Calculated properties

Crystal	Symmetry	Theory	L* value	CIE 1976 a* coordinate	b* value	Chroma C*
Ca2Mg3Ga	Cm, no. 8	DFT-r2SCAN	86	5	0.00	5
La3Sb2As	Immm, no. 71	r2SCAN+rVV10	66	0.00	-2	2